Task: estimate the PBEsol on HSE06 geometries result for the (Al<sub>Si</sub>–Be<sub>Si</sub>) defect complex in 4H-silicon carbide (4H polytype, charge -1, spin 1, on the hexagonal site of Si and the hexagonal site of Si, about C1 symmetry, nucleus: Al with 4 C at 1.96 to 2.01 Å, part of the defect, 3.63 Å from the atom with the most spin) (remark: the ground state is unsure; rough, as it's sensitive to the k-mesh; the isotropic part lacks core polarization).
Answer: ²⁷Al isotropic hyperfine coupling constant -4.04 MHz and ²⁷Al anisotropic hyperfine constant b (A∥ = a + 2b) 3.83 MHz

Q: What does RPBE//r²SCAN+rVV10 give for the etch step (*Si)3SiI + I2(g) → (*Si)2SiI2 + *SiI (I2 breaking the Si-Si back bond) on H/Si(111) at a coverage of one H on every top-layer Si atom (simulation cell of 1.15 nm²) (remark: not checked against measurements)?
A: The E<sub>ads</sub> of the reactant (negative if bound) is 0.00 eV.

Task: estimate the HSE06 hybrid DFT result for Zr on Y's site next to interstitial O in cubic Y2O3 (Ia-3) (in its lowest form at each charge) (remark: not checked against measurements).
Answer: ΔE^f (q = +1, E<sub>F</sub> = E<sub>v</sub>, hydrostatic, ΔV/V<sub>0</sub> = -1.5%) 9 meV, ΔE^f (q = +1, E<sub>F</sub> = E<sub>v</sub>, hydrostatic, ΔV/V<sub>0</sub> = +1.5%) -8 meV, formation energy shift for q = +1 at E<sub>F</sub> = E<sub>V</sub> under -2% in-plane biaxial strain on (001), energetically preferred orientation -25 meV, formation energy shift for q = +1 at E<sub>F</sub> = E<sub>V</sub> under +2% in-plane biaxial strain on (001), energetically preferred orientation -29 meV, strain-induced shift in formation energy for the lowest-energy defect orientation, uniaxial stress along [110], -1% strain, q = +1, E<sub>F</sub> = E<sub>VBM</sub> -36 meV and strain-induced shift in formation energy for the lowest-energy defect orientation, uniaxial stress along [110], +1% strain, q = +1, E<sub>F</sub> = E<sub>VBM</sub> -53 meV

Task: estimate the PBEsol ΔSCF on r²SCAN+rVV10 geometries result for a surface Hf atom (bonded to 6 O, and to O of the adsorbate; 1.9 Å below the adsorbate-free surface's top heavy atom) beside the adsorbed product of the step O-W(NtBu)2(NMe2)* + H2O → O-W(NtBu)2(OH)* + HNMe2 (earlier: W(NtBu)2(NMe2)2 binds at O-H and loses NMe2 as HNMe2) on monoclinic HfO<sub>2</sub>(-111) hydroxylated to 2.3 bridged and 2.3 terminal OH groups/nm² (adsorption density 0.76 nm⁻²) (remark: its lab check passed, but had no case like this; its calibration, in a metal, may not carry over; the product may have lower forms; less sure for a transition metal in a compound).
Answer: E<sub>B</sub>(Hf 4f7/2) (adsorbate-free surface E<sub>vac</sub> = 0, calibrated to one experimental line) 20.92 eV

Q: What does RPBE give for an ordinary near-interfacial Si–Si bond in a SiO<sub>2</sub>-on-Si<sub>0.75</sub>Ge<sub>0.25</sub>(001) stack (Si<sub>0.75</sub>Ge<sub>0.25</sub> strained to a<sub>∥</sub> = a_Si) (1.6 Å into the Si0.75Ge0.25 from interface 1, total charge 0, reaction: Si-Si + H2S → Si-SH + H-Si) (remark: one path at one site in one model; an end point may not be fully relaxed; the reactants have a lower arrangement; not checked against measurements)?
A: The initial-state energy, E<sub>IS</sub>, with the lone neutral site and H<sub>2</sub>S in the gas phase as the energy zero is 1.67 eV.

Q: What does r²SCAN+rVV10 give for EtSH adsorbed on amorphous Si3N4 with 4.3 F and 4.3 NH per nm² (molecularly adsorbed at 0.86 per nm²) (remark: one small patch, and a learned potential made the glass; the surface is metastable, as it has a lower form)?
A: The net Bader charge of the adsorbate is 0.04 e and the shift in the local vacuum level above the surface upon adsorption is -0.36 eV.

Q: What does r²SCAN ΔSCF on r²SCAN+rVV10 geometries give for a C atom (bonded to 3 H and Si; C-Si 1.84 Å) of intact adsorbed SiMe3(OEt) on SiO<sub>2</sub> (amorphous, dried, strained and exposed Si, free OH: 1.4/nm²) (adsorption density 0.69 nm⁻²) (remark: not checked against measurements; one small patch, and a learned potential made the glass; the surface is metastable, as it has a lower form)?
A: The core-level C 1s binding-energy shift (relative to C bonded to 3 H and Si in gaseous SiMe3(OEt), 1.86 Å from its heavy neighbour) is 0.18 eV, the initial-state part of the C 1s shift (relative to C bonded to 3 H and Si in gaseous SiMe3(OEt), 1.86 Å from its heavy neighbour) is 0.96 eV and the final-state (screening) part of the C 1s shift (relative to C bonded to 3 H and Si in gaseous SiMe3(OEt), 1.86 Å from its heavy neighbour) is -0.78 eV.

Task: estimate the r2SCAN meta-GGA result for an O atom (bonded to 3 Ga; 3.25 Å from the defect) at interstitial H (charge +1; as a hydroxyl; nearest metals Ga at 2.4 Å, Ga at 2.5 Å, Ga at 2.8 Å, Ga at 3.0 Å and Ga at 3.1 Å) in amorphous Ga2O3 (remark: not checked against measurements; a learned potential made the glass; includes a lasting rearrangement of the glass; without the cell's charged background, about 0.2 eV higher per unit of positive charge; with the core hole its sign may differ).
Answer: initial-state O 1s core-level binding energy shift relative to the O average in the defect-free film 0.25 eV and initial-state O 1s core-level binding energy shift relative to the same atom in the defect-free structure 0.14 eV

Task: estimate the r²SCAN with semicore states result for a Ga atom (bonded to 5 O at 1.90 to 2.10 Å) in amorphous In-Ga-O with In:Ga = 2:1 (quenched, defect-free, sample ID 4) (remark: such values missed their lab check; a learned potential made the glass).
Answer: C_Q(⁷¹Ga) 28.0 MHz

Q: What does r²SCAN+rVV10 give for a free-standing (101) slab of tetragonal (P42/nmc) ZrO<sub>2</sub> with 6 cation layers (planes indexed in a 3.6 Å × 3.6 Å × 5.2 Å cell, no surface passivation, 1 substitutional Ba (Zr site, top cation layer) and 1 vacant O site per 45 Å² cell) (remark: not checked against measurements)?
A: The mean change on doping in the bond vectors of cation layer 1, counted from the face near the dopants is 0.60 Å, the mean change on doping in the bond vectors of cation layer 2, counted from the face near the dopants is 0.24 Å, the mean change on doping in the bond vectors of cation layer 3, counted from the face near the dopants is 0.06 Å, the mean change on doping in the bond vectors of cation layer 4, counted from the face near the dopants is 0.01 Å, the mean change on doping in the bond vectors of cation layer 5, counted from the face near the dopants is 0.01 Å and the mean change on doping in the bond vectors of cation layer 6, counted from the face near the dopants is 0.01 Å.

Task: estimate the r2SCAN meta-GGA result for regular network Si-O bond near the interface of a-SiO<sub>2</sub> with an a-Al<sub>2</sub>O<sub>3</sub> overlayer (0.4 Å into the amorphous Al2O3 from interface 1, total charge 0, reaction: Si-O + H2 → Si-H + H-O) (remark: one path at one site in one model; not checked against measurements).
Answer: reaction energy 0.83 eV

Q: What does r²SCAN with semicore states give for an O atom (bonded to 1 In and 2 Zn at 1.90 to 2.05 Å) in a-In–Ga–Zn–O with cation ratio In:Ga:Zn = 5:1:3 (quenched, defect-free, sample ID 5) (remark: such values missed their lab check; a learned potential made the glass)?
A: The ¹⁷O quadrupolar coupling constant C_Q is 4.45 MHz.